## ordered Cs0.5K0.5Sn2Cl5 [I422]
DFT (r2SCAN) results
ΔH_f: -1.5 eV atom⁻¹

## cubic potassium borohydride [F-43m]
MACE-MPA-0 (machine-learned potential) results
ΔH_f: -0.5 eV atom⁻¹
experiment: formation enthalpy = -227 kJ/mol, or -0.392 eV/atom (cubic, 298 K)